- amorphous In-Ga-Zn oxide (In:Ga:Zn = 5:1:3), O atom (bonded to 1 Ga and 2 Zn; 2.27 Å from the defect) at an O vacancy (charge +2; the missing O was bonded to 1 In and 3 Zn; nearest metals Zn at 2.2 Å, In at 2.2 Å, Zn at 2.3 Å, Zn at 2.3 Å and In at 2.8 Å): LAK on r2SCAN geometries (remark: such values missed their lab check; a learned potential made the glass) ¹⁷O quadrupole coupling constant (C_Q) 5.09 MHz
- amorphous In-Ga-Zn oxide (In:Ga:Zn = 1:3:2), O atom (bonded to 3 Ga at 1.83 to 1.96 Å), defect-free, quenched sample 8: r2SCAN meta-GGA (remark: such values missed their lab check; a learned potential made the glass) ¹⁷O quadrupole coupling constant (C_Q) -3.53 MHz, EFG asymmetry parameter η 0.80
- amorphous 3:2:1 indium-gallium-zinc oxide, O atom (bonded to 4 In at 2.14 to 2.23 Å), defect-free, melt-quenched sample 3: r2SCAN meta-GGA (remark: such values missed their lab check; a learned potential made the glass) ¹⁷O quadrupole coupling constant (C_Q) -1.58 MHz, EFG asymmetry parameter η 0.28
- amorphous ternary oxide containing indium and zinc in a mole ratio of 1 to 2, O atom (bonded to 3 In and 1 Zn; 2.94 Å from the defect) at an O vacancy (charge 0; the missing O was bonded to 5 Zn; nearest metals Zn at 1.7 Å, Zn at 1.8 Å, Zn at 2.0 Å, Zn at 2.1 Å and Zn at 2.5 Å): LAK on r2SCAN geometries (remark: such values missed their lab check; a learned potential made the glass; it may ionize in a larger cell) ¹⁷O quadrupole coupling constant (C_Q) 2.39 MHz
- amorphous ternary oxide containing indium and zinc in a mole ratio of 1 to 5, O atom (bonded to 4 Zn; 3.68 Å from the defect) at an O vacancy (charge +2; the missing O was bonded to 3 In and 1 Zn; nearest metals In at 2.3 Å, In at 2.4 Å, In at 2.7 Å, Zn at 2.8 Å and Zn at 3.2 Å): LAK on r2SCAN geometries (remark: such values missed their lab check; a learned potential made the glass) ¹⁷O quadrupole coupling constant (C_Q) -1.92 MHz
- amorphous 2:1:2 indium-gallium-zinc oxide, O atom (bonded to 2 In and 1 Zn; to 2 In and 2 Zn without the defect; 3.80 Å from the defect) at interstitial H (charge +1; as a hydroxyl; nearest metals Zn at 2.5 Å, Zn at 2.6 Å, In at 2.8 Å, In at 2.8 Å and In at 3.2 Å): r2SCAN meta-GGA (remark: such values missed their lab check; a learned potential made the glass; includes a lasting rearrangement of the glass; the sign means little, as η is near 1) ¹⁷O quadrupole coupling constant (C_Q) 3.23 MHz, EFG asymmetry parameter η 0.90
- amorphous In-Zn oxide (In:Zn = 1:3), O atom (bonded to 2 In and 3 Zn; to 1 In and 3 Zn without the defect; 3.10 Å from the defect) at interstitial H (charge -1; as a hydroxyl; nearest metals Zn at 2.2 Å, Zn at 2.4 Å, Zn at 2.5 Å, Zn at 2.5 Å and Zn at 2.6 Å): r2SCAN meta-GGA (remark: such values missed their lab check; a learned potential made the glass; it may ionize in a larger cell; metals trap two of the electrons, and in HSE06 such forms are almost never as stable as charge +1) ¹⁷O quadrupole coupling constant (C_Q) -2.49 MHz, EFG asymmetry parameter η 0.56
- amorphous In-Ga oxide (In:Ga = 1:2), O atom (of a hydroxyl; neighbours Ga at 1.95 Å (which has 5 O), In at 2.21 Å (5 O); H at 0.985 Å; 0.98 Å from the defect) at interstitial H (charge -1; as a hydroxyl; nearest metals Ga at 2.4 Å, Ga at 2.6 Å, In at 2.6 Å, Ga at 2.7 Å and In at 3.0 Å): r2SCAN meta-GGA (remark: such values missed their lab check; a learned potential made the glass; metals trap two of the electrons, and in HSE06 such forms are almost never as stable as charge +1; the sign means little, as η is near 1) ¹⁷O quadrupole coupling constant (C_Q) 5.16 MHz, EFG asymmetry parameter η 0.92